formula; symmetry; case; functional; remark; result; experimental value
V4Mo; R-3m, no. 166; (0001) facet, 8.7 Å film; PET-MAD-S 1.6 (machine-learned potential); -; surface energy 3.26 J/m2; -
Hf3Au2CuAl3; P-62m; (10-10) surface, 5.8 Å film; optPBE-vdW; -; work function 4.14 eV; -
ZrW2Mo3N6; P312; -; DFT-LDA; -; density of states within about 0.4 eV of the Fermi level 0.442 states/eV per atom; -
As2SSe2; C2/m; Cd substituting for As (6-fold site), 1 in 12; HSE06+D3(BJ); doubtful: it includes the strain energy of another functional's geometry; substitution energy -0.42 eV; -
MgSnP; P4/nmm, no. 129; (100) facet, 13.1 Å film; r2SCAN+SOC; -; work function 4.19 eV; -
RbNbCl6; R-3m, no. 166; (11-20) facet, 9.6 Å film; GGA-PBEsol; -; surface energy 0.02 J/m2; -
MnCo3B2; Fmm2, no. 42; -; HSE; -; "density of states within about 0.4 eV of the Fermi level 0.245 states/eV per atom; spin polarisation near the Fermi level -26.77 %; largest spin moment on one atom 3.272 μB"; -
wurtzite-stannite Cu2ZnSiS4; -; I_S (site 1 of 3), 3.12% I; HSE; -; "calculated widest gap near the Fermi level 1.506 eV; calculated gap between filled and empty levels 0.933 eV; net spin moment of the cell 1 μB; largest spin moment on one atom 0.257 μB"; undoped Cu2ZnSiS4 (orthorhombic, wurtzite-derived, Pmn21): band gap = 3.04 eV